Simulation summary

According to rigid-ion Morse (force field), rhombohedral Ca2Zn3O5 (R-3m, #166) (remark: without LO-TO splitting) has a maximum zone-center phonon frequency (no LO-TO splitting) of 692 cm^-1.